| formula | case | theory | remark | ¹¹⁵In quadrupolar coupling constant C_Q [MHz] | ηQ |
|---|---|---|---|---|---|
| amorphous In2O3 | In atom (bonded to 5 O; to 7 O without the defect; 2.38 Å from the defect) at interstitial H (charge -1; as a hydroxyl; nearest metals In at 2.4 Å, In at 2.5 Å, In at 2.6 Å, In at 2.8 Å and In at 3.1 Å) | r2SCAN | such values missed their lab check, which had only other elements; a learned potential made the glass; the structure isn't a minimum in HSE06; metals trap two of the electrons, and in HSE06 such forms are almost never as stable as charge +1; includes a lasting rearrangement of the glass | -191 | 0.78 |